- aqueous H2O2 with NH3 oxidizing the Si-Si bond of the Si native-oxide model cluster SiH(OSiH3)2-SiH3, stepwise oxidation by 1 molar preassociated etchant with 3 added explicit waters: LC-ωPBE-D3(BJ)/SMD//B3LYP-D4 (remark: this method missed its lab check; no saddle was found, so a constrained structure stands in for it) Gibbs energy of the first transition state relative to the separated reactants (Si-O forms, 25 °C) 58.1 kJ/mol
- fluorinated wurtzite ZnO(10-10), with 11.9 F per nm², C atom (in C2H6In; bonded to 3 H and In; C-In 2.13 Å) of reacted InMe3 (split into C2H6In (on F and O) and CH3 (on Zn)), coverage 0.75 per nm²: r2SCAN on r2SCAN+rVV10 geometries (remark: the surface is metastable, as it has a lower form; other products may be lower) Bader charge of C (ground state) -0.37 e, Bader charge of C (with the core hole, counting its charge) -1.21 e, adsorbate's gain of Bader electrons with the core hole (which overstates the charge transfer) 0.16
- α-Al2O3 [R-3c], Cl on O's site next to Zr on Al's site, charge +1, spin 1/2, about C1 symmetry, nucleus: Al with 5 O at 1.77 to 2.03 Å and 1 Cl at 2.13 Å, 4.09 Å from the atom with the most spin: DD-PBE0 on HSE06 geometries net spin on the atom (in its Voronoi cell) 0.009 electrons
- ZrO2 (polar orthorhombic Pca2₁) doped with Gd on 12.5% of the cation sublattice and charge-balanced by vacancies on 3.12% of O sites, lattice-matched to the polar phase's (001) plane under 0% biaxial strain, own minimum-energy orientation, cation disorder from a single Zr28Gd4O62 SQS: r2SCAN+rVV10 (remark: not checked against measurements) shortest edge of the pseudocubic cell 5.110 Å, middle edge of the pseudocubic cell 5.168 Å, longest edge of the pseudocubic cell 5.293 Å
- Ga-Zn-O in the amorphous phase (Ga:Zn at. ratio 2:1), Ga atom (bonded to 4 O; 3.32 Å from the defect) at an O vacancy with two H 3.4 and 5.8 Å away (charge +2; as one H on metal and a hydroxyl; the missing O was bonded to 2 Ga and 1 Zn; the metals nearest to the vacant site are Ga at 1.7 Å, Ga at 2.0 Å, Zn at 2.2 Å, Ga at 3.3 Å and Zn at 3.4 Å): r2SCAN meta-GGA (remark: such values missed their lab check; a learned potential made the glass; includes a lasting rearrangement of the glass) quadrupole coupling C_Q of ⁷¹Ga 17.5 MHz, field-gradient asymmetry η 0.34
- AbA–BcB–CaC–BcB–AbA–BcB-stacked 6-layer MoS2 slab, bottom-up stacking notation, uppercase anions: rev-vdW-DF2 with spin-orbit coupling (remark: not checked against measurements) mean electrostatic potential at layer 2's atoms minus layer 1's (from the bottom) -53.1 mV, mean electrostatic potential at layer 3's atoms minus layer 2's (from the bottom) -61.5 mV, mean electrostatic potential at layer 4's atoms minus layer 3's (from the bottom) 61.6 mV, mean electrostatic potential at layer 5's atoms minus layer 4's (from the bottom) 62.1 mV, mean electrostatic potential at layer 6's atoms minus layer 5's (from the bottom) -70.4 mV
- bare m-HfO2(-111), reaction SiH3(NiPr2) → SiH3* + NiPr2* (dissociative adsorption), 1.31 nm² supercell: r2SCAN+rVV10 (remark: not checked against measurements) adsorption energy before reaction (negative if bound) -1.49 eV, reaction energy (from the separated reactants to the product) -1.43 eV, reaction energy (from the separated reactants to the product, at the best site found) -1.64 eV
- an adlayer of acac on Al-terminated Ni2Al3(10-11), 1.21 nm² cell, acac: acetylacetonate: rev-vdW-DF2 (remark: a forced packing, past saturation) work function (4.1 per nm²) 2.96 eV, mean Bader charge per adsorbate (4.1 per nm²) -2.23 e
- Si vacancy on Si/Ti-terminated C54 TiSi2(100), ideal bulk-terminated cut, axes labelled a < b < c: RPBE (remark: the same calculation in r2SCAN missed its lab check on pure metals' adatoms; its lowest form is Si vacancy plus Si on Ti's site plus Ti on Si's site; a lower path may exist; may depend on the cell's size; may not be converged with the cell's size; this ideal face wouldn't be stable in equilibrium) migration barrier (along [0-11]) 1.26 eV, migration barrier counted from the lowest metastable state on its path (along [0-11]) 0.68 eV, saddle-point energy relative to the unreconstructed defect (along [0-11]) 0.86 eV
- amorphous In-Ga-Zn-O (In:Ga:Zn = 2:3:1), Zn atom (with a share of the trapped electrons; neighbours O at 1.96 and 2.02 Å; H at 1.84 Å; nearest metal Ga at 2.46 Å; 1.58 Å from the defect) at an O vacancy holding one H (charge -1; as H on metal; the missing O was bonded to 1 In, 2 Ga and 1 Zn; nearest metals Zn at 1.6 Å, Ga at 2.0 Å, Ga at 2.1 Å, In at 2.5 Å and Ga at 2.9 Å): r2SCAN meta-GGA (remark: not checked against measurements; a learned potential made the glass; it may ionize in a larger cell; metals trap two of the electrons, and in HSE06 such forms are almost never as stable as charge +1; without the cell's charged background, about 0.2 eV higher per unit of positive charge; with the core hole its sign may differ) initial-state Zn 1s binding-energy shift (relative to its element's mean in the defect-free film) 0.95 eV, initial-state Zn 1s binding-energy shift (relative to the same atom without the defect) 0.56 eV
- alpha-niobium dioxide [I4_1/a], O-site C (C_O), occupying 16f with 3 Nb neighbours averaging 2.04 Å, pure elements as chemical-potential references: r2SCAN with HSE06 band edges (remark: a lower state may be missing; not checked against measurements) formation energy with Fermi level in mid gap 5.70 eV, most stable charge with Fermi level in mid gap 0.00 e
- amorphous HfSiO4, reaction Hf-O + H2S → Hf-SH + H-O of one molecule with one Hf-O bond, at one 2 Å bond picked for a low transition state, with the attacked Hf bonded to 6 O, and the leaving O to 1 Si and 1 Hf at an angle of 164° to the bond: PBE0-D3(BJ) on r2SCAN+rVV10 geometries (remark: a learned potential made the glass; the attacked bond doesn't fully break; a higher saddle may lie on the way) calculated gap of the cell at Γ (at the transition state) 6.19 eV
- Ga2O3 in the amorphous state, O atom (bonded to 3 Ga; 1.60 Å from the defect) at an O vacancy holding two H (charge +2; as one H on metal and a hydroxyl; the missing O was bonded to 3 Ga; nearest metals Ga at 1.7 Å, Ga at 2.1 Å, Ga at 2.9 Å, Ga at 3.3 Å and Ga at 3.4 Å): r2SCAN meta-GGA (remark: such values missed their lab check; a learned potential made the glass; the sign means little, as η is near 1) quadrupole coupling C_Q of ¹⁷O -3.90 MHz, field-gradient asymmetry η 0.98
- ordered Hf0.5Zr0.5O2 [P2_1], Zr-site Be (Be_Zr), atomically ordered alloy: DD-RSH-CAM (remark: this charge state isn't settled) distance from the Be atom to its nearest neighbour, O (charge +4) 1.59 Å, displacement of the Be atom from the lattice site (charge +4) 1.22 Å
- 4H-SiC [P63mc], S on C's site next to vanadium (V, which isn't a vacancy) on Si's site, 4H polytype, charge +2, spin 1/2, on the quasi-cubic site of C and the quasi-cubic site of Si, about Cs symmetry, nucleus: Si with 4 C at 1.86 to 1.93 Å, 2.67 Å from the atom with the most spin, mean of 2 alike: r2SCAN on HSE06 geometries net spin on the atom (in its Voronoi cell) 0.014 electrons
- amorphous Ga-Zn oxide (Ga:Zn = 1:5), Zn atom (bonded to 4 O; to 5 O without the defect; 2.37 Å from the defect) at an O vacancy holding one H (charge -1; as H on metal; the missing O was bonded to 4 Zn; nearest metals Zn at 1.6 Å, Zn at 1.8 Å, Zn at 1.8 Å, Zn at 2.5 Å and Zn at 3.4 Å): LAK on r2SCAN geometries (remark: such values missed their lab check; a learned potential made the glass; metals trap two of the electrons, and in HSE06 such forms are almost never as stable as charge +1; the sign means little, as η is near 1) quadrupole coupling C_Q of ⁶⁷Zn 20.1 MHz